Compound & Functional & Density [g/cm3] & Density of states at the Fermi energy [per eV per atom] & observed \\
\hline
bcc Tb & r2SCAN & 8.08 & 2.21 & density 7.82 g/cm³ (β, body-centered cubic, 1562 K) \\